Calculated properties

the sodium tantalum vanadium selenide Na<sub>2</sub>TaVSe<sub>4</sub> [No. 187] was studied in r2SCAN, where its formation energy equals -1.0 eV/atom. A neutral missing P atom (9-fold site) in yttrium ruthenium phosphide YRu<sub>6</sub>P<sub>4</sub> [No. 187] (33-atom simulation cell) was studied in MS0, where its density of states within about 0.4 eV of the Fermi level equals 0.634 states/eV per atom. A neutral Ba-on-La antisite (next to 12 La) in BaLa4 [I4/mmm] (25-atom cell) was studied in PBEsol, where its density of states within about 0.4 eV of the Fermi level equals 1.504 states/eV per atom. Within r2SCAN, intermetallic Ti<sub>2</sub>Ni<sub>2</sub>Ga [No. 127] is found to have a volume of 14 Å³/atom. A neutral missing W atom (next to 6 Se) in W<sub>2</sub>Ta<sub>2</sub>SSe<sub>7</sub> [No. 156] (48-atom simulation cell) was studied in HISS, where its density of states within about 0.4 eV of the Fermi level equals 0.350 states/eV per atom. Hg on the Al site in AlGa<sub>3</sub>PAs<sub>3</sub> [No. 25] (sublattice concentration 1/4) was studied in HSE06, where its calculated widest gap near the Fermi level equals 1.466 eV and its calculated gap between filled and empty levels equals 0.000 eV. Within PBE0, Sn on the S site (site 7 of 7) in CdAg<sub>4</sub>Ge<sub>2</sub>S<sub>7</sub> [No. 9] (sublattice concentration 1/14) is found to have a calculated widest gap near the Fermi level of 1.947 eV and a calculated gap between filled and empty levels of 1.947 eV. Within r²SCAN+rVV10, intermetallic Ru<sub>4</sub>Ir<sub>4</sub>Ni [No. 139] is found to have a density of states within about 0.2 eV of the Fermi level of 0.831 states/eV per atom. Within PBEsol, a neutral missing Hf atom (next to 2 C and 4 N) in ZrHf<sub>3</sub>C<sub>2</sub>N<sub>2</sub> [No. 12] (32-site supercell, all Δμ = 0 relative to the elemental phases) is found to have a formation energy of 5.0 eV. the niobium vanadium oxide NbVO<sub>5</sub> [No. 11] was studied in vdW-DF, where its calculated smallest direct gap equals 2.223 eV. F substituting for O (6-fold site) in tetragonal SrTiO3 [I4/mcm] (1 in 24) was studied in vdW-DF-cx (remark: doubtful: it includes the strain energy of another functional's geometry), where its substitution energy equals -0.4 eV. A neutral interstitial B atom in intermetallic Hf<sub>2</sub>AgCu [No. 99] (32-atom simulation cell) was studied in r²SCAN+SOC, where its density of states within about 0.4 eV of the Fermi level equals 0.445 states/eV per atom. the manganese silver aluminum sulfide Mn<sub>2</sub>Ag<sub>2</sub>AlS<sub>6</sub> [No. 12] was studied in HSEsol, where its net magnetic moment equals 0.6 μB/atom. Within PBEsol, the cadmium lead sulfide CdPb<sub>5</sub>S<sub>6</sub> [No. 12] (remark: doubtful) is found to have a mean electron effective mass of 0.20 m_e. Within rev-vdW-DF2, the (110) facet of calcium yttrium selenide Ca<sub>4</sub>YSe<sub>5</sub> [No. 139] (11.6-Å-thick slab) is found to have a density of states within about 0.2 eV of the Fermi level of 0.171 states/eV per atom. Within PBEsol, the (100) surface of Ba2Cu4Zn5 [C2/m] (5.1 Å film) is found to have a density of states within about 0.2 eV of the Fermi level of 0.578 states/eV per atom. Within HSE06, RbK₂I₃ [No. 71] is found to have a calculated band gap of 4.8 eV. Within HISS, Br on the Te site (site 4 of 4) in a sheet of TiZrSe<sub>2</sub>Te<sub>2</sub> (sublattice concentration 1/12) (remark: doubtful) is found to have a density of states within about 0.4 eV of the Fermi level of 0.262 states/eV per atom. Neutral Rh on the In site (site 3 of 3) in intermetallic Ca<sub>2</sub>RhIn<sub>8</sub> [No. 123] (33-atom simulation cell) was studied in r²SCAN+SOC, where its density of states within about 0.4 eV of the Fermi level equals 0.412 states/eV per atom. Ca<sub>2</sub>NH [No. 166] was studied in r2SCAN, where its formation energy equals -1.0 eV/atom. The (110) facet of ruthenium iron iridium silicide RuFeIrSi [No. 216] (8.3-Å-thick slab) was studied in r2SCAN, where its net magnetic moment equals 1.1 μB/atom. Within r2SCAN, Ni on the Rh site in rhodium selenide Rh<sub>3</sub>Se<sub>8</sub> [No. 148] (sublattice concentration 1/9) is found to have a lattice constant a of 8.553 Å, a lattice constant c of 10.31 Å, a mean distance from the doped site to its 6 nearest neighbours of 2.511 Å and a change in volume per atom of -0.234 %. Within HSEsol, the (010) facet of titanium aluminum vanadium carbide TiAlV<sub>2</sub>C<sub>4</sub> [No. 12] (7.4-Å-thick slab) (remark: doubtful: it includes the strain energy of another functional's geometry) is found to have a surface energy of 3.5 J/m2. intermetallic Mg<sub>3</sub>Y<sub>3</sub>IrPt<sub>2</sub> [No. 189] was studied in HISS, where its density of states within about 0.2 eV of the Fermi level equals 0.528 states/eV per atom. the titanium silicide Ti<sub>8</sub>Si [No. 139] was studied in PET-OMat-S (machine-learned potential), where its volume equals 17 Å³/atom. Within LDA, Ru2OsP12 [P1] (remark: doubtful: it includes the strain energy of another functional's geometry) is found to have a formation energy of -0.5 eV/atom. The (10-10) facet of Ba<sub>3</sub>Se<sub>2</sub>Po [No. 164] (16.4-Å-thick slab) was studied in r²SCAN+D3(BJ)-ATM, where its calculated smallest direct gap equals 1.638 eV. Sb substituting for Se (site 1 of 4) in MgCd3Se4 [P3m1] (1 in 16) was studied in r2SCAN, where its lattice constant a equals 4.309 Å, its lattice constant c equals 14.21 Å, its mean distance from the doped site to its 4 nearest neighbours equals 2.765 Å and its change in volume per atom equals 1.174 %. the silver copper tin selenide AgCu<sub>2</sub>SnSe<sub>4</sub> [No. 121] was studied in BEEF-vdW, where its density of states within about 0.4 eV of the Fermi level equals 0.533 states/eV per atom. Within optPBE-vdW, Ni on the Pd site in intermetallic Y<sub>2</sub>Pd<sub>2</sub>In [No. 127] (sublattice concentration 1/12) (remark: doubtful: it includes the strain energy of another functional's geometry) is found to have a substitution energy of 0.9 eV. Within PBE0+SOC, Zn<sub>2</sub>BeTe<sub>2</sub>Se [No. 8] is found to have an energy of mixing from BeZn2Te3 and BeZn2Se3 in the P3m1 structure of 34.72 meV/atom. intermetallic Sc<sub>6</sub>Ru<sub>4</sub>CuAu [No. 139] was studied in LDA (remark: doubtful: it includes the strain energy of another functional's geometry), where its energy of mixing from Sc3Ru2Au and Sc3Ru2Cu in the P4/mmm structure equals -1.423 meV/atom.